PET-MAD-S 1.6 (machine-learned potential) gives rhombohedral InBPSb (R3m) an elastic constant C44 of 40.93 GPa, a Poisson's ratio (Voigt–Reuss–Hill average) of 0.242, an empirically predicted hardness HV of 7.245 GPa, a polycrystalline longitudinal elastic wave velocity vl of 5.153 km/s, a polycrystalline transverse sound velocity of 3.005 km/s and a θD from the mean sound velocity of 355.5 K.

PBEsol+D3 predicts that cubic barium chloride (at 4 GPa) has a calculated E_gap of 5.77 eV.